Calculated properties

Crystal & Symmetry & System & Method & Remark & Result & lab value \\
\hline
La6GeSe5 & #12 & - & r2SCAN+SOC & - & density of states within about 0.4 eV of the Fermi level 0.492 states/eV per atom & - \\
BiSb5Se4S2Te3 & P1 & - & r2SCAN+D3(BJ) & - & energy of formation -0.22 eV per atom & - \\
InCuAgY (110) & #216 & 4.8 Å thin film & HSE06 hybrid DFT & doubtful: it includes the strain energy of another functional's geometry & surface energy 1.07 J/m² & - \\
SiSe2 (silicon diselenide) & #14 & Bi_Si defect (site 1 of 2), site fraction 1/8 & HSE06+D3(BJ) & - & calculated widest gap near the Fermi level 0.965 eV; calculated gap between filled and empty levels 0.000 eV & undoped SiSe2 (phase not stated): band gap = 2.4 eV \\
GaAg2Ca (10-10) & #166 & 6.5 Å thin film & HISS & - & density of states within about 0.2 eV of the Fermi level 0.400 states/eV per atom & - \\
In5CsS8 & #12 & Vac_S⁰ defect (site 2 of 4), 28-atom simulation cell, with respect to the elemental phases & DFT-LDA & doubtful: it includes the strain energy of another functional's geometry & defect formation energy 2.27 eV & - \\
Al4AuAg3S2Te6 & #1 & - & EV93 & - & mean electron mass 0.17 electron masses & - \\
WC-type ruthenium monoboride (11-20) & - & 9.9 Å thin film & r2SCAN meta-GGA & - & surface energy 3.15 J/m² & - \\
ZrInAgTe3 (010) & #11 & 8.2 Å thin film & HISS & doubtful: it includes the strain energy of another functional's geometry & surface energy 0.32 J/m² & - \\
Cr2InCl6 & P-31m & - & PET-OMat-S (machine-learned potential) & - & elastic constant C44 6.15 GPa; Poisson's ratio (Hill average) 0.331; longitudinal speed of sound in a polycrystal 3.228 km/s; transverse speed of sound in a polycrystal 1.624 km/s; elastic Debye temperature 179.9 K & - \\
Sn2RuLa5 (010) & #55 & 18.7 Å thin film & vdW-DF3-opt2 & doubtful: it includes the strain energy of another functional's geometry & surface energy 0.96 J/m² & - \\
β-beryllia & - & - & DFT-LDA & - & median energy of the optical transitions 13.67 eV & - \\
Pt7NiZr & #42 & - & DFT (PBEsol) & - & energy of formation -0.49 eV per atom & - \\
MgRuAs & P4/nmm & Fe substituting for Ru, 1 in 8 & r2SCAN meta-GGA & - & density of states within about 0.4 eV of the Fermi level 0.467 states/eV per atom & - \\
ZrNiSi & Imm2 & - & r2SCAN meta-GGA & - & density of states within about 0.2 eV of the Fermi level 0.618 states/eV per atom & - \\
Au2MgBa & - & (11-20) film, around 14 Å in thickness, indices relative to the ordered structure's axes, outermost Au exchanged for Ag & DFT (PBEsol) & - & mean distance to the nearest neighbour 2.892 Å; height between the outermost atoms 11.64 Å; distance from a replaced site to the nearest atom of the rest of the film 2.764 Å & - \\